formula, space group, case, theory, remark, result
Al6NAsSb4, "C2, no. 5", -, r2SCAN, -, lattice constant a 5.783 Å; lattice constant b 17.16 Å; lattice constant c 5.794 Å; β of the conventional cell 90.04 °
LiO2, "Pbca, no. 61", "(001) slab, 11.0 Å slab", LDA, doubtful: it includes the strain energy of another functional's geometry, surface energy 0.48 J/m2
SnGe4Si, "Cm, no. 8", "(010) slab, H-capped slab of thickness 6.1 Å", HSE06, -, electron affinity 2.99 eV
double perovskite Sr2InSbO6, -, "V_In^× center, 40-atom supercell, referenced to the pure elements", r2SCAN, -, formation energy 9.26 eV